La2MgNi3Ga4 (space group P-4m2, tetragonal) | r²SCAN | mean Bader atomic volume of lanthanum: 21.9 Å3 | mean Bader atomic volume of magnesium: 6.7 Å3 | mean Bader atomic volume of nickel: 18.1 Å3 | mean Bader atomic volume of gallium: 20.3 Å3
rock-salt silver chloride (space group Fm-3m, cubic) | r²SCAN | mean Bader atomic volume of silver: 19.2 Å3 | mean Bader atomic volume of chlorine: 23.5 Å3
VMnB4 (space group P6/mmm, hexagonal) | r²SCAN | mean Bader atomic volume of vanadium: 8.0 Å3 | mean Bader atomic volume of manganese: 8.4 Å3 | mean Bader atomic volume of boron: 7.6 Å3
MgPd2In2 (space group P4/mbm, tetragonal) | r²SCAN | mean Bader atomic volume of magnesium: 7.2 Å3 | mean Bader atomic volume of palladium: 22.7 Å3 | mean Bader atomic volume of indium: 20.2 Å3
Hg3SiTe2F6 (space group C2/m, monoclinic) | r²SCAN+rVV10 | mean Bader atomic volume of mercury: 25.7 Å3 | mean Bader atomic volume of silicon: 2.4 Å3 | mean Bader atomic volume of tellurium: 30.9 Å3 | mean Bader atomic volume of fluorine: 14.3 Å3
C4H4ClN3 (space group P2_1/c, monoclinic) | r²SCAN+rVV10 | mean Bader atomic volume of carbon: 9.1 Å3 | mean Bader atomic volume of hydrogen: 4.2 Å3 | mean Bader atomic volume of nitrogen: 14.2 Å3 | mean Bader atomic volume of chlorine: 27.4 Å3
RbK3ZnSb2 (space group P6_3/mmc, hexagonal) | r²SCAN+rVV10 | mean Bader atomic volume of rubidium: 34.7 Å3 | mean Bader atomic volume of potassium: 25.4 Å3 | mean Bader atomic volume of zinc: 31.5 Å3 | mean Bader atomic volume of antimony: 64.4 Å3
Pb3I4Br2 (space group R-3m, rhombohedral) | r²SCAN+rVV10 | mean Bader atomic volume of lead: 26.4 Å3 | mean Bader atomic volume of iodine: 49.2 Å3 | mean Bader atomic volume of bromine: 40.0 Å3
MoMnFe2 (space group F-43m, cubic) | r²SCAN | mean Bader atomic volume of molybdenum: 14.9 Å3 | mean Bader atomic volume of manganese: 11.5 Å3 | mean Bader atomic volume of iron: 11.9 Å3
Ti3VS8 (space group R-3m, rhombohedral) | r²SCAN+rVV10 | mean Bader atomic volume of titanium: 8.6 Å3 | mean Bader atomic volume of vanadium: 8.8 Å3 | mean Bader atomic volume of sulfur: 24.8 Å3
Cs4GeTe6 (space group P2_1/c, monoclinic) | r²SCAN+rVV10 | mean Bader atomic volume of cesium: 40.6 Å3 | mean Bader atomic volume of germanium: 19.8 Å3 | mean Bader atomic volume of tellurium: 49.1 Å3
Bi3CrO7 (space group C222_1, orthorhombic) | r²SCAN+U | mean Bader atomic volume of bismuth: 16.3 Å3 | mean Bader atomic volume of chromium: 7.4 Å3 | mean Bader atomic volume of oxygen: 13.1 Å3
chalcophanite (ZnMn3O7·3H2O) | r²SCAN+U+rVV10 | mean Bader atomic volume of zinc: 8.7 Å3 | mean Bader atomic volume of manganese: 6.7 Å3 | mean Bader atomic volume of oxygen: 12.6 Å3 | mean Bader atomic volume of hydrogen: 1.6 Å3
Y6Ir5Pd (space group Immm, orthorhombic) | r²SCAN | mean Bader atomic volume of yttrium: 13.9 Å3 | mean Bader atomic volume of iridium: 26.9 Å3 | mean Bader atomic volume of palladium: 23.4 Å3
Rb2Fe2O(AsO4)2 (space group Pnma, orthorhombic) | r²SCAN+U | mean Bader atomic volume of rubidium: 26.8 Å3 | mean Bader atomic volume of iron: 7.7 Å3 | mean Bader atomic volume of arsenic: 7.8 Å3 | mean Bader atomic volume of oxygen: 16.0 Å3
K2CaCu2Cl6 (space group C2/m) | r²SCAN+rVV10 | mean Bader atomic volume of potassium: 22.5 Å3 | mean Bader atomic volume of calcium: 12.9 Å3 | mean Bader atomic volume of copper: 15.7 Å3 | mean Bader atomic volume of chlorine: 32.7 Å3